Simulation summary

compound & symmetry & system & theory & result & measured \\
\hline
Sr$_2$GaSiP & P2$_1$/m, No. 11 & - & PET-OMat-S (machine-learned potential) & G$_{VRH}$ 19.73 GPa; E$_{VRH}$ 50.02 GPa; Hill-averaged Poisson ratio 0.267; polycrystalline longitudinal sound velocity 4.185 km s⁻¹; polycrystalline transverse sound velocity 2.358 km s⁻¹; Debye temperature Θ$_D$ from the average sound velocity 255.8 K & - \\
ordered Ga$_{0.4}$Al$_{0.6}$P & R3m, No. 160 & ε_[11$\bar{2}$0] = +1.2%, uniaxial & r2SCAN & conduction-band effective mass 0.35 m0 & - \\
BaS & P6$_3$/mmc, No. 194 & +2.25% shear deformation between [0001] and [11$\bar{2}$0] & SCAN0 & calculated direct gap E$_g$,dir 4.024 eV & unstrained BaS (NaCl structure, Fm-3m): smallest direct gap 3.94 eV (2 K, at X) \\
Gd$_2$Co$_2$B$_3$C & P1, No. 1 & under 1.5 GPa pressure & MACE-MPA-0 (machine-learned potential) & atomic volume 13.0 A^3/atom & - \\
Zr$_2$Ti$_3$Ge$_4$ & P2$_1$/c, No. 14 & +0.8% (001) biaxial strain & PBEsol & density of states within about 0.4 eV of the Fermi energy 0.616 states/eV per atom; E$_{strain}$ 1.678 meV per atom; half-trace of the in-plane stress tensor (compression negative) 2.464 GPa & - \\
Mg$_4$La$_2$PtCd & Amm2, No. 38 & - & r2SCAN & atomic volume 25.1 A^3/atom & - \\
FeIrPtGa & F$\bar{4}$3m, No. 216 & - & HSE12s & density of states within about 0.2 eV of the Fermi energy 0.601 states/eV per atom; DOS spin polarization near E$_F$ -53.82 %; maximum site-projected spin moment 3.827 μB & - \\
MgLa$_2$SiSe$_6$ & R$\bar{3}$, No. 148 & - & PBEsol & heat of formation -1.26 eV/atom & - \\